## Ru3Co2Ni2 in Cm, (010) surface, 3.9 Å film
BEEF-vdW results
magnetic moment: 0.49 μB per atom

## Mg2NiGa3, (010)-oriented slab, roughly 8 angstroms thick, using the ordered phase's crystallographic axes, outermost magnesium atoms replaced by indium
vdW-DF2 results
density of states within about 0.2 eV of the Fermi level: 0.383 states/eV per atom

## TiNiZnIn in F-43m, point defect v_Zn×, 32-atom host supercell
GAM results
density of states within about 0.4 eV of the Fermi level: 0.581 states/eV per atom

## Cd3ZnS4 in Cc, neutral Cd vacancy (site 3 of 3), 32-atom cell, from the pure elements
r2SCAN results
formation energy: 4.41 eV

## PdNiIn2Bi in P3m1
MACE-MPA-0 (machine-learned potential) results
formation energy: -0.19 eV per atom

## MnPd4Al5 in P4/mmm, (110) slab, film 4.3 angstroms in thickness
r2SCAN results
remark: doubtful
density of states within about 0.2 eV of the Fermi level: 0.452 states/eV per atom
spin polarisation near the Fermi level: -2.31 %

## Bi2Si3O8Br in P1, pair arrangement: intermediate
HSE06 results
remark: doubtful: it includes the strain energy of another functional's geometry
interaction energy of the pair (negative for attraction): -4.729 eV

## VPt3S4Se4 in Pm, two-dimensional crystal, 2 ML
rVV10 results
cleavage energy: 0.55 J/m²